Calculated properties

r2SCAN meta-GGA gives cleavage through a sheet of interstitial B in the (111) plane of Al (Fm-3m) (3.63 B per nm² or 1 per 4 primitive cells of the plane, neutral cell, cut between atomic planes 2.30 Å apart) a cohesive stress at a rigid separation of 2.2 Å of 3.61 GPa.
r2SCAN meta-GGA predicts that cleavage through a sheet of In on Cu sites in the (111) plane of Cu (Fm-3m) (9.04 In per nm² or 1 per 2 primitive cells of the plane, neutral cell, cut between atomic planes 2.06 Å apart) has a cohesive stress at a rigid separation of 0.25 Å of 10.9 GPa, a cohesive stress at a rigid separation of 0.45 Å of 12.7 GPa, a cohesive stress at a rigid separation of 0.65 Å of 12.1 GPa, a cohesive stress at a rigid separation of 0.9 Å of 10.3 GPa, a cohesive stress at a rigid separation of 1.4 Å of 5.91 GPa and a cohesive stress at a rigid separation of 2.2 Å of 1.90 GPa.
r2SCAN meta-GGA gives decohesion between adjacent (0001) planes in hexagonal Zr (P6₃/mmc, #194) (fracture between adjacent planes of atoms initially 2.58 Å apart) (remark: r2SCAN probably overstates the clean faces' magnetism) a cohesive stress at a rigid separation of 1.05 Å of 18.3 GPa, a cohesive stress at a rigid separation of 1.4 Å of 15.6 GPa, a cohesive stress at a rigid separation of 1.9 Å of 10.4 GPa, a cohesive stress at a rigid separation of 2.6 Å of 5.02 GPa and a cohesive stress at a rigid separation of 3.6 Å of 1.17 GPa.
r2SCAN meta-GGA predicts that decohesion between adjacent (001) planes in tetragonal BaTiO₃ (P4mm, #99) (tetragonal perovskite structure, cut at a 1.97 Å interplanar spacing, O and Ba terminations on opposite sides) (remark: in r2SCAN the structure is unstable, or nearly so, even before it's strained) has a cohesive stress at a rigid separation of 1.4 Å of 9.60 GPa, a cohesive stress at a rigid separation of 1.9 Å of 6.58 GPa, a cohesive stress at a rigid separation of 2.6 Å of 4.16 GPa and a cohesive stress at a rigid separation of 3.6 Å of 1.92 GPa.
r2SCAN meta-GGA gives decohesion between adjacent (011̄2) planes in trigonal SiO₂ (P3₁21, #152) (α-quartz-type, split at a 0.23 Å interlayer spacing, exposing O on one half and Si on the other) (remark: the indices depend on the axes' setting, which may be turned 180° about c from the usual one) a cohesive stress at a rigid separation of 0.15 Å of 29.1 GPa, a cohesive stress at a rigid separation of 0.3 Å of 44.8 GPa, a cohesive stress at a rigid separation of 0.45 Å of 51.8 GPa, a cohesive stress at a rigid separation of 0.6 Å of 53.5 GPa, a cohesive stress at a rigid separation of 0.8 Å of 50.8 GPa and a cohesive stress at a rigid separation of 1.05 Å of 43.2 GPa.
r2SCAN meta-GGA predicts that decohesion between adjacent (0001) planes in rhombohedral Ga₂O₃ (R3̄c, #167) (corundum-type, cut across the 0.60 Å interlayer gap, Ga/Ga terminations) has a cohesive stress at a rigid separation of 0.15 Å of 21.7 GPa, a cohesive stress at a rigid separation of 0.3 Å of 32.3 GPa, a cohesive stress at a rigid separation of 0.45 Å of 37.9 GPa, a cohesive stress at a rigid separation of 0.53 Å of 38.4 GPa, a cohesive stress at a rigid separation of 0.6 Å of 38.1 GPa and a cohesive stress at a rigid separation of 0.8 Å of 34.6 GPa.
r2SCAN meta-GGA predicts that decohesion between adjacent (100) planes in cubic Cu₃Pd (Pm3̄m, #221) (L1₂, split between a pure Cu plane and a mixed Cu+Pd plane 1.84 Å apart) has a cohesive stress at a rigid separation of 1.4 Å of 13.1 GPa, a cohesive stress at a rigid separation of 1.9 Å of 7.17 GPa, a cohesive stress at a rigid separation of 2.6 Å of 2.88 GPa and a cohesive stress at a rigid separation of 3.6 Å of 0.64 GPa.
r2SCAN meta-GGA predicts that decohesion between adjacent (111) planes in cubic Cu₃Pt (Pm3̄m, #221) (L1₂ structure, cleaved between planes 2.13 Å apart, both faces terminated by mixed Cu–Pt layers) has a cohesive stress at a rigid separation of 0.15 Å of 14.7 GPa, a cohesive stress at a rigid separation of 0.3 Å of 21.8 GPa, a cohesive stress at a rigid separation of 0.45 Å of 23.8 GPa, a cohesive stress at a rigid separation of 0.6 Å of 23.1 GPa, a cohesive stress at a rigid separation of 0.8 Å of 20.3 GPa and a cohesive stress at a rigid separation of 1.05 Å of 15.8 GPa.